| Crystal | Symmetry | Functional | Result | experiment |
|---|---|---|---|---|
| LaPSe | No. 11 | r2SCAN meta-GGA | hole effective mass in the heaviest direction 5.09 mₑ; splitting between the top two valence bands at the VBM 0.85 eV; smallest splitting between the lowest and next conduction bands near the conduction band minimum 0.58 eV; minimum VB1–VB2 splitting over states near the VBM 0.50 eV; average effective mass of the heavier carrier 2.84 mₑ | - |
| HScTe | No. 187 | r²SCAN, Reuss's bound at 300 K | bulk modulus in the Reuss approximation at room temperature from the r2SCAN meta-GGA 75 GPa | - |
| AgGaGeS4 | No. 82 | DD-r²SCANH with spin-orbit coupling | DD-r2SCANH minimum direct gap minus fundamental gap 0.21 eV | - |
| HgIn2Se4 | No. 12 | HSE06+D3 | E_form -0.53 eV/atom | - |
| Ag2Ba3Ge2Te | No. 166 | r2SCAN meta-GGA | E_form -0.84 eV/atom | - |
| HTeY | No. 187 | HSE06 hybrid DFT | computed band gap E_g 2.23 eV | - |
| Cl2HgLi2O | No. 36 | r²SCAN+rVV10 | E_form -1.58 eV/atom | - |
| In2PbSe4 | No. 66 | r²SCAN+rVV10 | DOS effective mass of electrons m_de 1.30 mₑ; lightest principal electron mass 0.39 mₑ; electron effective mass in the heaviest direction 0.76 mₑ; CB to CB+1 separation ΔE at the CBM k-point 0.95 eV; density of states effective mass of holes m_dh 2.01 mₑ; minimum eigenvalue of the hole effective-mass tensor 0.79 mₑ | - |
| MnMoPt2 | No. 123 | r2SCAN meta-GGA | volume per atom 14.9 Å^3/atom | - |
| BNaO4Zn2 | No. 31 | r2SCAN meta-GGA | computed minimum direct band gap 3.42 eV | - |
| Cs3InF6 | Fm-3m | r2SCAN meta-GGA | energy relative to the most stable decomposition products 19 meV/atom | - |
| Hg3BeF4 | I-4 | optB86b-vdW | volumetric mass density 7.20 g/cm^3; energy relative to the most stable decomposition products 80 meV/atom | - |
| BeN2Th | No. 36 | r²SCAN+rVV10 | E_form -1.56 eV/atom | - |
| ordered Ba0.5Sr0.5Pd2 | No. 216 | r2SCAN meta-GGA | 300 K resistivity of 8-nm-wide square nanowires calculated with the r²SCAN functional 75.8 micro-ohm cm | - |
| NaZn2Sn2 | I-42d | a learned potential, on a structure that the potential relaxed and DFT didn't | volume after relaxation with a machine-learning interatomic potential instead of DFT 25.18 Å^3/atom; energy of formation ΔE_f from a machine-learned interatomic potential at the geometry optimized with that potential rather than DFT 0.174 eV/atom; machine-learned force field energy above the hull of competing phases (MLFF-optimised geometry, not optimised by DFT) 297 meV/atom | - |
| TlZn2(BO3)Br2 | R3 | r2SCAN meta-GGA | volume per atom 23.3 Å^3/atom | - |
| monoclinic BaBiO3 | No. 12 | r2SCAN meta-GGA | volumetric mass density 7.90 g/cm^3; cohesive energy 4.56 eV/atom | BaBiO3 (orthorhombic): density 7.88 g/cm³ |
| BaHNSr | No. 156 | a fit to the RPA's screening (on r²SCAN's bands) | reciprocal screening length 1.22 Å⁻¹ | - |
| AlPO4 | C2221 | G0W0@r²SCAN, before the exciton | one-shot GW bandgap before subtracting the exciton binding energy 9.58 eV | - |
| BI2InO3Zn2 | No. 146 | r2SCAN meta-GGA | total magnetic moment per atom 0.00 μB per atom | - |
| Ca2O4Sn | No. 55 | HSE06 hybrid DFT | computed minimum direct band gap 4.57 eV | band gap 5.05 eV |
| MgPd5Si | P4/mmm | r2SCAN meta-GGA | computed band gap E_g 0.00 eV | - |
| BiKSr | No. 129 | r²SCAN+rVV10 | total magnetic moment per atom 0.00 μB per atom | - |
| Na2AgBi2 | Amm2 | r2SCAN meta-GGA | volumetric mass density 7.19 g/cm^3; energy relative to the most stable decomposition products 53 meV/atom; cohesive energy 2.17 eV/atom; electronic DOS g(E_F) 0.31 per eV per atom | - |
| ordered SnSe0.5S0.5 | No. 31 | vdW-DF3-opt2 | volume per atom 25.8 Å^3/atom | - |
| Mg3Ir2H5 | Cm | DFT (PBEsol) | electron-phonon-coupling-weighted log-average phonon energy 30.7 meV; defect-free London length λ_L 74 nm; ξ_clean 4768 nm; λ_ep⟨(ħω)²⟩ 1652 meV² | - |
| AsLiZn | No. 129 | r²SCAN, of the electrons alone, at long wavelengths | refractive index n 3.194; birefringence magnitude 0.473 | - |
| ordered ZrSe1.5S0.5 | No. 166 | a fit to the RPA's screening (on r²SCAN's bands) | reciprocal screening length 1.23 Å⁻¹ | - |
| Al5CoLu | No. 123 | r2SCAN meta-GGA | E_form -0.46 eV/atom | - |
| K2LiBP2 | P21/c | r²SCAN+rVV10 | volumetric mass density 1.79 g/cm^3; energy relative to the most stable decomposition products 70 meV/atom; cohesive energy 3.34 eV/atom | - |
| Ru3Sc2Tc | No. 194 | r2SCAN meta-GGA | total magnetic moment per atom 0.00 μB per atom | - |
| LuSiZn | No. 187 | r2SCAN meta-GGA | E_form -0.62 eV/atom | - |